* molybdenum in Im-3m, #229, free-standing (111) slab, 1.18 nm thick,, slab of 13 atomic layers, ordered N adlayer (5.8 atoms/nm²) on the top surface, 300 K, transport along [10-1]: RPBE on rescaled r²SCAN geometries (remark: not checked against measurements) ballistic Landauer conductance per width 6.51 G₀/nm, ballistic conductance per unit area 0.424 ×10¹⁵ S/m², ratio of ballistic conductance per cross-sectional area to that of the bulk 0.363, conductivity relative to bulk at the same constant relaxation time 0.103, ballistic conductance normalized to the clean-film value in the same crystallographic direction 0.839
* gaseous Cu(nacnac)(N2), name: (N,N'-dimethyl-2,4-pentanediiminato)(dinitrogen)copper: binary-encounter-Bethe (BEB) theory on Hartree-Fock orbitals with an ωB97M-V threshold (remark: not checked against measurements) Maxwellian electron-impact ionization rate coefficient at Te = 2 eV 1.4e-15 m³/s, Maxwellian electron-impact ionization rate coefficient at Te = 3 eV 6.9e-15 m³/s, Maxwellian electron-impact ionization rate coefficient at Te = 5 eV 3.5e-14 m³/s, Maxwellian electron-impact ionization rate coefficient at Te = 10 eV 1.7e-13 m³/s
* the gas-phase protolysis Al(CH3CH(CH3)O)(CH3)2 + HBr → Al(CH3CH(CH3)O)(CH3)Br + CH4: ωB97M-V//ωB97X-D3(BJ) (remark: this method missed its lab check on activation energies) activation enthalpy ΔH‡ at 298 K for the singlet pathway from isolated reactants 8.7 kJ/mol
* one CO molecule on free-standing pristine hexagonal bilayer SiO2, in its well within the opening: r²SCAN+rVV10 pore widening as mean in-plane displacement of the nearest O atoms away from the guest 0.01 angstrom, pore widening as mean in-plane displacement of the nearest Si atoms away from the guest 0.01 angstrom
* zinc-blende GaP in F-43m, Cl on P's site, charge 0, atom: Cl with 4 Ga at 2.37 to 2.90 Å, part of the defect: r²SCAN ΔSCF (remark: such values missed their lab check, which had only other elements; one k-point can split like atoms by about 0.3 eV) ΔEB(Cl 2p) relative to Cl_P (q = +2) -1.26 eV, initial-state Cl 2p binding-energy shift with respect to the Cl_P defect with charge +2 -1.39 eV, final-state screening term in ΔEB(Cl 2p) relative to Cl_P(q = +2) 0.13 eV
* ZnTe (F-43m) at a substitutional As doping level of 5.6×10²⁰ cm⁻³ (Te-site dopant fraction x = 3.12%), non-SOC calculation, ordered array of charge-neutral dopants, undoped r2SCAN+rVV10 cell parameters: DFT (r2SCAN) (remark: not checked against measurements) ΔEV on doping (host-core aligned) 0.070 eV, fraction of spectral weight preserved at the valence band edge 97 %, VBM weight on As 3.9 %, shift of the conduction band minimum on doping, referenced to the host atomic cores 0.014 eV, unfolded spectral weight of the conduction band minimum 99 %, As-projected weight of the conduction-band edge 1.8 %
* the aqueous cleavage of the Ge-Ge bond of GeH2(GeH3)-GeH3 (a cluster model of germanium) by F⁻, 4 further explicit waters, etchant at 1 mol/L, direct path with no adduct: r²SCAN-D4/SMD//B3LYP-D4 (remark: this method missed its lab check; ωB97M-V's barriers for Ge and SiGe are far above those from measured etch rates) effective activation Gibbs energy at 25 °C (maximum rise above the lowest preceding minimum, reactants included) 144.7 kJ/mol, decadic logarithm of the Eyring–Polanyi rate per bond in s⁻¹ at 25 °C with etchant at 1 mol dm⁻³ -12.6
* amorphous indium-gallium oxide (1:2 In:Ga), O atom (bonded to 1 In and 3 Ga; to 1 In and 2 Ga without the defect; 3.99 Å from the defect) at an O vacancy (charge +2; the missing O was bonded to 1 In and 2 Ga; nearest metals Ga at 2.1 Å, Ga at 2.2 Å, In at 2.9 Å, In at 3.3 Å and Ga at 3.4 Å): DFT (r2SCAN) (remark: not checked against measurements; a learned potential made the glass; without the cell's charged background, about 0.2 eV higher per unit of positive charge; with the core hole its sign may differ) initial-state contribution to the O 1s binding energy shift from the average over O atoms in the defect-free film 0.42 eV, O 1s binding energy shift without final-state effects, relative to the same atom in the absence of the defect 0.31 eV
* layered hexagonal (held flat) AlN with Sr on 12.5% of the cation sites and Si on 12.5% of the cation sites, stress-free, one quasi-random Al36Sr6Si6N48 cell: HSE06 on r²SCAN+rVV10 geometries (remark: not checked against measurements) energy relative to the wurtzite-type (B4) structure 344.1 meV per formula unit
* amorphous Si2N2O with NH2, OH and NH surface densities of 1.7, 3.4 and 3.4 nm⁻², respectively, etch step (*N)(*O)2Si(NH2) + HF(g) + HF(g) → (*N)(*O)SiF(NH2) + *OH + HF(g) (HF breaking the Si-O back bond, with a second HF as the proton's relay), Si site, starting coordination 2 O (1.63, 1.64 Å) + 2 N (1.71, 1.72 Å), rupture of the 1.63 Å bond, lateral cell area 1.18 nm²: HSE06-D3(BJ)//r²SCAN+rVV10 (remark: not checked against measurements; a better way to the gas may need less; its edge-sharing tetrahedra may be unusually reactive; one patch of a glass that a learned potential made; one site of one small amorphous model; the surface is metastable, as it has a lower form) desorption energy E_des of the volatile product 0.65 eV
* the reaction SiCl3F* → SiCl3* + F* on Si-terminated HfSi(210) (axes b < c < a): r²SCAN+rVV10//rev-vdW-DF2 (remark: not checked against measurements) reaction energy relative to isolated adsorbed species, without coadsorbate interactions -1.63 eV
* α-alumina, Ru incorporated on the Al sublattice (Ru_Al), charge +1, spin 1, about C1 symmetry, nucleus: O with 3 Al at 1.86 to 2.02 Å and 1 Ru at 1.95 Å, 1.95 Å from the atom with the most spin: r²SCAN on HSE06 geometries local spin population from Voronoi analysis 0.091 electrons